{"compound": "Cl substituting for Cu at the metastable form of the coincidence interface of Al-terminated θ-CuAl2(001) with N-terminated WC-type TaN(0001)", "system": "most open Cu site substituted (one solute per 1.08 nm²), 3:15 commensurate cells, misorientation 15°, TaN strains 0.1% and -3.7%", "method": "DFT (r2SCAN)", "remark": "not checked against measurements; an idealized interface, with no sites tried inside the TaN; the clean interface may be only metastable; a lower structure may exist; the solute relaxes over 1 Å off that site", "bulk-to-segregation-site energy difference for the solute, substitutional in bulk CuAl2 as reference (negative = exothermic segregation) [eV]": -2.61}